## (100) Li2PtF6 surface (space group No. 136), film thickness 4.6 Å
r2SCAN meta-GGA results
ionization potential (IP): 8.64 eV

## (010) ScSbTe3 surface (space group No. 62), film thickness 4.2 Å
GGA-PBEsol results
ionization potential (IP): 5.50 eV

## (11-20) CaAg2S2 surface (space group No. 164), film thickness 10.3 Å
HSE06 hybrid DFT results
ionization potential (IP): 5.30 eV

## Sr2CuFeO3S (space group P4/nmm), (100) surface, 7.7 Å film
HSE03 results
remark: doubtful: this k-mesh is coarse for a metal
ionization potential (IP): 3.91 eV